Calculated properties

We ran r2SCAN on diffusion of the pair of substitutional Ag and a vacancy on Ru sites along the Σ3 (112)[1-10] symmetric tilt grain boundary in CsCl-type RuAl (remark: not checked against measurements) and found that its E$_{segr}$ vs the same defect in bulk RuAl (<0 = bound) is -0.66 eV.